Calculated properties

A surface O atom (bonded to Si, and to Si of the adsorbate; level with the adsorbate-free surface's top heavy atom) beside the adsorbed product of the step O-Si(SiCl3)Cl2* + NH3 → O-Si(SiCl3)Cl(NH2)* + HCl (earlier: Si2Cl6 binds at O-H and loses Cl as HCl; SiCl3 = trichlorosilyl) on (101)-oriented α-cristobalite SiO$_2$ with a single-silanol surface concentration of 4.9 × 10¹⁴ cm⁻² (coverage 0.61 × 10¹⁴ cm⁻²) was studied in r²SCAN on r²SCAN+rVV10 geometries (remark: the product may have lower forms), where its ground-state partial charge on O from Bader analysis equals -1.62 e and its Q$_{Bader}$ of O (final state, incl. core-hole charge) equals -0.91 e.